- tetragonal Mg-Ti-Pt compound MgTi2Pt2 (P4/mbm): GGA-PBEsol formation energy -0.77 eV per atom
- tetragonal Rh-Au-In compound Rh2AuIn (P4/mmm): LAK (remark: doubtful: it includes the strain energy of another functional's geometry) formation energy -0.15 eV per atom
- trigonal indium telluride In2Te (P-3m1): DFT-LDA formation energy -0.18 eV per atom [observed: In2Te (orthorhombic, Pnnm): formation enthalpy = -79.9 kJ/mol (298 K)]
- monoclinic Al4Se5S (Cm): vdW-DF-cx (remark: doubtful: it includes the strain energy of another functional's geometry) formation energy -0.91 eV per atom
- trigonal barium vanadium oxide Ba5V5O14 (P-3m1): GGA-PBEsol (remark: doubtful) formation energy -2.76 eV per atom
- orthorhombic Ca-Zn-Sn compound CaZnSn (Pnma): r²SCAN formation energy -0.57 eV per atom
- tetragonal Pd-In compound Pd8In (I4/mmm): vdW-DF-C09 (remark: doubtful: it includes the strain energy of another functional's geometry) formation energy -0.21 eV per atom
- monoclinic Cr-Co-Ni compound Cr16CoNi (C2/m): BEEF-vdW (remark: doubtful: it includes the strain energy of another functional's geometry) formation energy 0.11 eV per atom
- Cd3Zn2Se2Te3 (R3m): MACE-MPA-0 (machine-learned potential) formation energy -0.55 eV per atom
- orthorhombic ScAgTe2O8 (Cmmm): revTPSS (remark: doubtful: it includes the strain energy of another functional's geometry) formation energy -1.30 eV per atom
- Pd3Ag8 (C2/m): DFT-LDA (remark: doubtful: it includes the strain energy of another functional's geometry) formation energy -0.02 eV per atom
- monoclinic B8As3P5 (Cm): PET-MAD-S 1.6 (machine-learned potential) formation energy -0.31 eV per atom